Formula; Space group; Case; Functional; Surface energy [J/m²]
W2RbO6; R3m; (01-15) slab; DFT-r2SCAN; 0.6
cuspidine-type Ga2Gd4O9; -; (011) slab; DFT-r2SCAN; 1.1